DFT results

Task: estimate the RS-DDH result for In3Ga2AlAs6 (P1, triclinic).
Answer: calculated maximum bandgap in the neighbourhood of the Fermi energy 0.729 eV and calculated occupied-unoccupied gap 0.729 eV

Task: estimate the B3PW91 result for Si15Cl (Cm, monoclinic) (middle pair).
Answer: calculated maximum bandgap in the neighbourhood of the Fermi energy 0.514 eV